DFT results

LDA predicts that AgHf2Ti in P4/mmm has a lowest optical phonon at the zone centre (negative if imaginary) of 92.56 cm⁻¹. r2SCAN predicts that BSi2P in I-42d ([100] axis strained uniaxially by +1.2%) has a calculated band gap of 0.5 eV. HSE06+D3(BJ) predicts that Mo3SnS7Te in P3m1 (+1% uniaxial strain along [1-100]) has a density of states within about 0.4 eV of the Fermi level of 0.057 states/eV per atom, an energy relative to the unstrained cell of 1.148 meV/atom and a uniaxial stress, positive in tension of 1.995 GPa. PBEsol predicts that ordered Mg0.2Cd0.4Zn0.4Se in I-4m2 (remark: without LO-TO splitting) has a highest zone-center phonon frequency of 316 cm⁻¹.